Calculated properties

With revTPSS, we obtain for In1 Pd3 Sn2 (space group P-6m2, No. 187) a DOS within ~0.4 eV of EF of 0.509 states/eV per atom. With r²SCAN, we obtain for Sc2V2AsP3O16 (space group Cm) (spins ferromagnetic) a largest local spin magnetic moment μ_spin of 1.865 μ_B. Calculations on O1 S1 Zn2 (space group I-42d, No. 122) with GGA-PBEsol yield a mean atomic volume of 15.1 A^3/atom. Calculations on CuBSSe (space group Cc) (+1.6% biaxial strain in the (100) plane) with PET-OMAD-S (machine-learned potential) yield an E_strain of 5.253 meV atom⁻¹ and an average in-plane stress (tensile positive) of 3.443 GPa.